Zr₅TaZn₄ (space group P4/mmm, #123), neutral Zn vacancy (next to 1 Ta, 5 Zn and 8 Zr), 40-atom supercell by r2SCAN => mean outward shift of the defect site's first shell of neighbours -0.044 Å, largest shift of a host atom 0.106 Å
Y2SiS (space group I41/amd), neutral S interstitial, 32-atom cell by HSEsol => density of states within about 0.4 eV of the Fermi level 0.171 states/eV per atom
PdNi4In (space group F-43m) by BEEF-vdW => density of states within about 0.4 eV of the Fermi level 1.158 states/eV per atom
wolframite indium tantalate, Nb dopant on a Ta site, 1-in-4 replacement by HSE06 (remark: doubtful) => substitution energy 0.7 eV
Ti₃WRu₂, film, in (110) orientation,, with a thickness of about 9 Å by MS-B86bl => work function 4.5 eV
NbMo4Cr (space group P4/mmm), (101) surface, 11.8 Å film by HSE06 => calculated band gap 0.0 eV
GdZnPO (11-20) surface (space group R-3m, #166), 3.9 Å thick by PBEsol+SOC => ionization potential 4.6 eV
V₃Cr₂W₃ (space group Fmmm, #69) by r2SCAN => density 12.12 g/cm³, mean distance to the nearest neighbour 2.603 Å, lattice constant a 6.070 Å, lattice constant b 8.459 Å, lattice constant c 8.630 Å, mean distance from W to its 8 nearest neighbours 2.620 Å